Computed values

Formula, Symmetry, Case, Theory, Result
TaN, P-6m2, "WC-type structure, in shear on (0001) along [1-100], other stresses relaxed", r²SCAN, smallest tantalum–nitrogen separation at maximum stress between atoms that were neighbours at zero strain 2.12 Å; length of the longest original Ta–N bond at the stress maximum 2.53 Å
gaseous Ta(NtBu)(NEtMe)3, -, -, PBE0-D3(BJ), "shortest Ta-N bond length (center to ligand) 1.775 Å; r_max(Ta–N), central atom to ligand 2.015 Å; central Ta atomic charge from intrinsic atomic orbitals 1.39 e; Bader charge of the central Ta atom 2.55 e"
"one Ta atom on free-standing single-layer h-BN with a one-ring hole of six atoms, mono-H-terminated at its 6 rim atoms", -, at the top of the penetration barrier, r2SCAN+rVV10, "shortest tantalum–nitrogen distance 2.30 Å; deformation energy, E_def, of the 2D sheet 3.49 eV"
gaseous Ta(NtBu)H(NEtMe)2, -, -, PBE0-D3(BJ), "shortest Ta-N bond length (center to ligand) 1.760 Å; r_max(Ta–N), central atom to ligand 1.982 Å; interatomic distance between the central tantalum atom and the hydrogen atom of the ligand 1.798 Å; central Ta atomic charge from intrinsic atomic orbitals 1.26 e; Bader charge of the central Ta atom 2.42 e"